First-principles data

Within HSE06 configuration-coordinate curves (equal parabolas), with PBE+U band edges corrected to HSE06, the Li–O complex in AlN is found to have an energy barrier for hole capture of 0.246 eV.

Within PBE, SnLa3(221) [Pm-3m, #221] is found to have a work function of 2.71 eV.

Mo3Ta5HfLa(001) [P4/nmm, #129] was studied in r2SCAN, where its γ_surf equals 0.69 J m-2.

threefold F in HfO2, 4 nm on 1.22 nm of SiO2 with a dipole of +0.2 V was studied in VASP (PBEsol, Makov-Payne), where its Eb equals 0.000 eV, its base-10 logarithm of the threshold voltage drift in millivolts equals -0.0598, its log₁₀[Jg/(A/cm²)] equals -4.36 and its log₁₀ of the random telegraph signal (RTS) noise in µV equals 2.47.

Within r2SCAN, PtRhY2 [Fm-3m, #225] is found to have a theoretical density of 9.63 g/cm³, a cohesive energy (E_coh) of 5.91 eV/atom and a density of states at the Fermi level of 0.43 per eV per atom.

Within r2SCAN, Au4Mg [I4/m, #87] is found to have a theoretical density of 15.52 g/cm³, a decomposition energy (negative if stable) of 5 meV per atom, a cohesive energy (E_coh) of 3.41 eV/atom and a density of states at the Fermi level of 0.27 per eV per atom.

Cd displaced from its lattice site in InSb was studied in PBEsol with the dimer method, where its Ea (return) equals 0.215 eV.

ScKCl2F2 [P4/mmm, #123] was studied in HSE06, where its computed bandgap equals 6.10 eV.

ZnTe with a CdTe content of 10% and lithium doping of 10^19.3 cm⁻³, for a growth temperature of 1000 °C and an anion share of 0.9 was studied in VASP (PBEsol), where its EA − EV equals 0.0452 eV and its chemical-potential supersaturation equals -0.555 eV.

PtMgF6 [R-3, #148] was studied in r2SCAN, where its theoretical density equals 5.64 g/cm³, its decomposition energy (negative if stable) equals -85 meV per atom and its cohesive energy (E_coh) equals 4.01 eV/atom.

Within r2SCAN, Ni3Y [R-3m, #166] is found to have a total magnetic moment per atom of 0.17 μ_B/atom. In the lab, it shows a saturation moment per atom of 0.03 μB (magnetic measurement).

sodium carbonate [C2/m, #12] (ion: Na, by: vacancy) was studied in the learned potential PET-MAD (on structures that it relaxed and DFT didn't), where its Na vacancy migration barrier from a machine-learned potential equals 0.38 eV and its MLIP migration energy for three-dimensional vacancy-mediated Na diffusion equals 0.50 eV.